Calculations on the vacancy-Fe pair (V_N–Fe_Ga) in gallium(III) nitride (ground-state structure at each charge state q) with HSE06 (remark: not checked against measurements) yield a ΔE^f (q = 0, hydrostatic, ΔV/V0 = -1.5%) of -40 meV, a ΔE^f (q = 0, hydrostatic, ΔV/V0 = +1.5%) of 22 meV, a change in defect formation energy at -2% biaxial strain in the (001) plane for charge state 0 of -91 meV, a change in defect formation energy at +2% biaxial strain in the (001) plane for charge state 0 of -39 meV, a ΔE_form (-1% strain, uniaxial stress ∥ [100], q = 0, most stable orientation) of -10 meV and a ΔE_form (+1% strain, uniaxial stress ∥ [100], q = 0, most stable orientation) of -2 meV. Calculations on Re at the Rh(111)/TiN(111) coincidence interface with Ti-terminated TiN (one impurity atom per 1.00 nm², near-coincidence match of 16:13 surface cells, in-plane rotation 13.9°, misfit accommodated by straining TiN -0.4% and -0.4%) with r²SCAN (remark: not checked against measurements; an idealized interface, with no sites tried inside the TiN) yield a ΔE_seg for the most stable segregation site, bulk Rh substitutional reference (negative = attractive) of 0.24 eV. Calculations on the reaction Co(tmeda)Cl2* → Co(CH3N(CH2)CH2CH2N(CH3)CH3)Cl2* + H* on Si-terminated CoSi2(111) precovered with 8.1 H per nm² (1.49 nm² cell, tmeda: tetramethylethylenediamine) with harmonic transition-state theory on r2SCAN+rVV10//rev-vdW-DF2 (remark: the same calculation in rev-vdW-DF2 missed its lab check on clean surfaces' barriers; the layer has a lower arrangement that the search missed; the barrier may be far too high, as the path may not begin at the reactant's lowest pose; may be too fast, as any rise to the separated fragments isn't counted) yield a log10 of the reactive uptake coefficient at 300 °C, excluding site blocking by the layer of -12.7. Calculations on Ni_Si substitutional defect at the coincidence-site interface of tetragonal-phase MoSi2(110) and Ti-terminated TiN(111) (one impurity atom per 0.71 nm², near-coincidence match of 4:9 surface cells, in-plane rotation 0.1°, misfit accommodated by straining TiN 0.9% and 0.6%) with RPBE (remark: the same calculation in r2SCAN missed its lab check; an idealized interface, with no sites tried inside the TiN; the conductor would break within itself first) yield a Rice-Wang strengthening energy per solute atom (positive = strengthening, negative = embrittling), solute remaining on the MoSi2 surface of -0.66 eV. Calculations on one impact of a neutral 35 eV Ar atom on pristine (100) facet of MgO (θ = 0°, impact point 0.1 Å from the topmost atom, O, trajectory 0.09 Å from top-level O and 0.10 Å from Mg lying 2.1 Å beneath the top, T = 0 K) with r2SCAN molecular dynamics (remark: not checked against measurements; one trajectory, not a mean) yield a number of substrate bonds left broken of 0.00. Calculations on an O atom (bonded to 1 In and 2 Ga; to 2 In and 1 Ga without the defect; 3.59 Å from the defect) at interstitial H (charge -1; as a hydroxyl; nearest metals Ga at 2.5 Å, Ga at 2.6 Å, Ga at 2.8 Å, Ga at 3.0 Å and Ga at 3.2 Å) in a-In-Ga-O (cation ratio In:Ga = 1:5) with r²SCAN (remark: such values missed their lab check; a learned potential made the glass; metals trap two of the electrons, and in HSE06 such forms are almost never as stable as charge +1; includes a lasting rearrangement of the glass) yield a ¹⁷O quadrupolar coupling constant C_Q of 5.83 MHz and an electric-field-gradient (EFG) asymmetry η of 0.22. With r2SCAN+rVV10, we obtain for the reaction Hf-O + HCl → Hf-Cl + H-O of one molecule with one Hf-O bond in HfAl2O5 in the amorphous state (site: 2.11 Å Hf–O bond (typical), attacked Hf CN 7 (O), leaving O with 2 Al and 1 Hf neighbours at 100° and 101° to the bond, end point of the reaction) (remark: a learned potential made the glass; other bonds change too; the molecule falls apart with no barrier; the attacked bond doesn't fully break) a Bader atomic charge Q of the attacked hafnium centre of 2.61 e, a q_Bader(leaving O) of -1.48 e, a q_Bader(Cl of the molecule) of -0.77 e and a net Bader charge on the transferring H of 0.64 e. Calculations on interstitial O near the interface of amorphous Al2O3 on amorphous InGa3Zn2O8 (0.2 Å into the amorphous Al2O3 from interface 1, bonded to 1 Ga + 1 O at charge +1, bonded to 2 Ga + 1 Zn at charge -2, Fermi level at the VBM of amorphous InGa3Zn2O8, against O2 molecules) with HSE06 (remark: one site in one model; not checked against measurements) yield a defect formation energy in charge state +1 of -1.07 eV and a defect formation energy in charge state 0 of 0.68 eV. Calculations on gaseous Mn(allyl) (name: (allyl)manganese) with G0W0@ωB97X-D3(BJ)//ωB97X-D3(BJ) (remark: not checked against measurements) yield a binding energy of occupied level 13 counted down from the HOMO, degenerate levels counted once of 13.6 eV, a binding energy of occupied level 14 counted down from the HOMO, degenerate levels counted once of 14.7 eV, a binding energy of occupied level 15 counted down from the HOMO, degenerate levels counted once of 14.8 eV, a binding energy of occupied level 16 counted down from the HOMO, degenerate levels counted once of 16.2 eV, a binding energy of occupied level 17 counted down from the HOMO, degenerate levels counted once of 16.4 eV and a binding energy of occupied level 18 counted down from the HOMO, degenerate levels counted once of 18.6 eV. Calculations on the etch step (*Si)(*SiH)2Si• + Br2(g) → (*Si)(*SiH)2SiBr + Br(g) (the dangling bond taking Br from Br2) on (110) surface of silicon with every outermost atom terminated by a single hydrogen atom (periodic slab with a lateral area of 1.25 nm²) with HSE06-D3(BJ)//r2SCAN+rVV10 (remark: not checked against measurements; without the halogen atom's spin-orbit coupling) yield a reaction energy from separated reactants to separated products of -1.48 eV and a ΔE (separated reactants → adsorbed products) of -1.94 eV. With r2SCAN molecular dynamics, we obtain for one impact of a neutral 25 eV Ar atom on reconstructed bare β-Si3N4(0001) (along the surface normal, targeted 0.1 Å off the highest Si atom, path 0.10 Å from Si (0.6 Å below the top) and 1.66 Å from N (at the top), 0 K slab) (remark: not checked against measurements; one trajectory, not a mean) a number of substrate bonds left broken of 0.00. With HSE06, we obtain for a Zn substitutional on La (Zn_La) in A-lanthanum(III) oxide (charge +2, spin 3/2, about C3v symmetry, nucleus: La with 7 O at 2.32 to 2.78 Å, 5.33 Å from the atom with the most spin, mean of 3 alike) (remark: a lower, rearranged state exists; the ground state is unsure; the isotropic part lacks core polarization) an eigenvalue of the ¹³⁹La hyperfine interaction tensor with the smallest absolute value of 0.45 MHz, an intermediate-magnitude principal value of the HFC tensor A(¹³⁹La) of 0.48 MHz and a lanthanum-139 principal hyperfine constant Azz (largest in magnitude) of 1.81 MHz. Calculations on a Si dangling bond with three C neighbors and an added S atom near the polar 4H-SiC/SiO2 interface (0.8 Å inside 4H-SiC from interface 1, SiO2/4H-SiC on the (0001) Si face) with HISS (remark: one site in one model; a lower structure may be missing; the passivant also bonds to other atoms; its rebonding leaves an atom further out short of a bond; its depth differs with its charge; the same calculation in HSE06 missed its lab check) yield a thermodynamic transition level ε(+1/0) relative to the 4H-SiC valence band maximum of 1.09 eV. With RPBE//r2SCAN+rVV10, we obtain for the reaction SiCl4 → SiCl3* + Cl* (dissociative adsorption) on clean Rh(111) (0.99 nm² slab cell) (remark: r2SCAN+rVV10 missed its lab check on barriers; its electronic state is in doubt; r2SCAN+rVV10's magnetism here may be an artefact) a ΔE‡ (from the adsorbed state) of 0.57 eV, a relative energy of the transition state (zero = separated reactants) of 1.27 eV, a reverse barrier of 1.82 eV and an overall energy barrier (largest rise from any state to a later one) of 1.27 eV. Calculations on one He atom on free-standing monolayer h-BN with a 16-atom hole (four rings, fused as in pyrene) whose 10 rim atoms each carry one H (faces of the relaxed defect differ, and one is labelled the upper face) with RPBE-D3(0) on r2SCAN+rVV10 geometries (remark: r2SCAN+rVV10 missed its lab check on the few such cases measured) yield an E_ads in the upper-side physisorption well (negative = bound) of -0.038 eV. Calculations on the vacancy-Hf pair (V_Y–Hf_Y) in cubic yttrium(III) oxide [Ia-3] (charge -1, spin 1/2, on the Y site with 6 O at a mean 2.28 Å and the Y site with 6 O at a mean 2.28 Å, about C1 symmetry, nucleus: Y with 6 O at 2.23 to 2.32 Å, 2.3 Å from the atom with the most spin) with r2SCAN on HSE06 geometries (remark: this charge is never the stable one; the isotropic part lacks core polarization) yield an isotropic HFCC of ⁸⁹Y of 6.84 MHz and a ⁸⁹Y uniaxial hyperfine constant (A∥ − a_iso)/2 of -0.45 MHz.